Compound & Symmetry & Case & Theory & Distance from Nb to its nearest atom (at the core) [Å] & Löwdin charge of Nb (at the core) [e] & Distance of its best site from the core's centre [Å] & Excess Voronoi volume of its best site in the clean core [%] \\
\hline
Mo & Im-3m & Nb on Mo's site at the ⟨100⟩ edge dislocation, Burgers vector ⟨100⟩, line along ⟨011⟩, glide plane (011), one defect per 8.9 Å of line & PBEsol & 2.54 & 0.12 & 1.6 & 23.7 \\